## orthorhombic YRu$_{2}$CP(1 0 0) slab in No. 63, 7.5 Å thick layer
optB88-vdW results
D(E) averaged from about 0.2 eV below to about 0.2 eV above E$_{F}$: 0.714 states/eV per atom

## triclinic SrHfV$_{2}$O$_{8}$ in No. 2, neutral missing vanadium atom (Va$_\text{V}$), supercell of 36 atoms
hybrid DFT (HSE06) results
calculated largest eigenvalue gap in the neighborhood of the Fermi level: 3.004 eV
calculated energy of the lowest unoccupied state relative to the highest occupied state: 3.004 eV
total spin moment per cell: 1 μ_B
maximum local spin moment: 0.331 μ_B

## tetragonal USbBi in No. 129, Cd at the Bi position (CdBi), 1/8 substitution
SOGGA11 results
remark: doubtful: it includes the strain energy of another functional's geometry
energy of substitution: 0.37 eV

## monoclinic Sc$_{10}$BC in No. 12
PET-MAD-S 1.6 (machine-learned potential) results
elastic-constant Debye temperature T$_{D}$: 361.0 K

## Ba2Pt3CuGe4 in C222, Ni substituting for Pt (4-fold site), 1 in 9
DFT (r2SCAN) results
D(E) averaged from about 0.4 eV below to about 0.4 eV above E$_{F}$: 0.488 states/eV per atom

## monoclinic BiSb$_{5}$SeTe$_{8}$ in No. 8, 2D sheet, 1L
HSEsol results
remark: doubtful
electron affinity: 4.25 eV

## L12 Pd$_{3}$Sn, Mo at the Pd position (MoPd), 1/24 substitution
MS1 results
remark: doubtful: the moment doesn't fit the electron count, so bands are partly filled on this k-mesh
total spin moment per cell: 2.882 μ_B
maximum local spin moment: 1.723 μ_B

## orthorhombic Ru$_{7}$CoAl$_{8}$ in No. 65, Fe at the Ru position (FeRu) (site 1 of 4), 1/14 substitution
BEEF-vdW results
D(E) averaged from about 0.4 eV below to about 0.4 eV above E$_{F}$: 0.734 states/eV per atom
spin polarisation in the vicinity of the Fermi level: -9.00 %
maximum local spin moment: 1.981 μ_B